Calculations on wurtzite AlN with 50% Sc on the cation sublattice, the Sc atoms filling neighboring basal planes in turn (stress-free, Al24Sc24N48 cell, uniform polarization reversal through the layered hexagonal structure) with DFT (LDA) (remark: not checked against measurements) yield an activation barrier for ferroelectric switching of 15.8 meV per formula unit and an energy of the switched state relative to the initial state, with the dopant sites unchanged of 0.0 meV per formula unit. With HSE06 on r2SCAN+rVV10 geometries, we obtain for polar orthorhombic (Pca21) ZrO2 with La on 3.12% of the cation sites, Ga on 3.12% of the cation sites and compensating vacancies on 1.56% of the O sites (stress-free, one quasi-random Zr30LaGaO63 cell, uniform polarization reversal through the tetragonal structure) (remark: not checked against measurements) an activation barrier for ferroelectric switching of 19.1 meV per formula unit. With HSE06 on r2SCAN+rVV10 geometries, we obtain for polar orthorhombic (Pca2_1) ZrO2, Mo on 12.5% of cation sites, compensating cation vacancies on 6.25% of cation sites (stress-free, one quasi-random Zr26Mo4O64 cell, uniform polarization reversal through the tetragonal structure) (remark: not checked against measurements; the tetragonal structure is distorted) an activation barrier for ferroelectric switching of 96.2 meV per formula unit. Calculations on Hf0.5Zr0.5O2:Bi (Pca2₁, 12.5% cation-site substitution, 3.12% of O sites vacant for charge balance) (stress-free, one quasi-random Hf14Zr14Bi4O62 cell, uniform polarization reversal with the polar and spacer layers swapping roles) with HSE06 on r2SCAN+rVV10 geometries (remark: not checked against measurements) yield an activation barrier for ferroelectric switching of 31.1 meV per formula unit. Calculations on polar o-phase (Pca21) HfO2 containing uncompensated O vacancies at a site concentration of 6.25% (stress-free, Hf32O60 cell, uniform polarization reversal with oxygen crossing the cation planes, through Pbcm) with DFT (LDA) (remark: not checked against measurements) yield an activation barrier for ferroelectric switching of 96.3 meV per formula unit, an energy of the switched state relative to the initial state, with the dopant sites unchanged of 0.0 meV per formula unit and a c-axis spontaneous polarization, half the polarization change on switching of 64.3 μC cm⁻². Calculations on wurtzite AlN alloyed with Lu at 16.7% of the cation sites ((0001) film at -2% biaxial strain, one quasi-random Al40Lu8N48 cell, uniform polarization reversal through the layered hexagonal structure) with DFT (LDA) (remark: not checked against measurements) yield an activation barrier for ferroelectric switching of 507.0 meV per formula unit, an energy of the switched state relative to the initial state, with the dopant sites unchanged of 3.7 meV per formula unit and a c-axis spontaneous polarization, half the polarization change on switching of 134.0 μC cm⁻². Calculations on wurtzite-type GaN with magnesium substituted on 33.3% and tantalum on 16.7% of the cation sites (stress-free, one quasi-random Ga24Mg16Ta8N48 cell, uniform polarization reversal through the layered hexagonal structure) with r2SCAN+rVV10 (remark: not checked against measurements) yield an activation barrier for ferroelectric switching of 111.1 meV per formula unit, an energy of the switched state relative to the initial state, with the dopant sites unchanged of -7.6 meV per formula unit and a c-axis spontaneous polarization, half the polarization change on switching of 117.9 μC cm⁻². Calculations on Hf0.5Zr0.5O2:Gd (Pca2₁, 6.25% cation-site substitution, 1.56% of O sites vacant for charge balance) ((001) film at 0% biaxial strain, one quasi-random Hf15Zr15Gd2O63 cell, lowest unconstrained path found for polarization reversal in 32 formula units) with DFT-PBEsol (remark: not checked against measurements; the path passes a structure below both polar states) yield an activation barrier for ferroelectric switching of 31.0 meV per formula unit.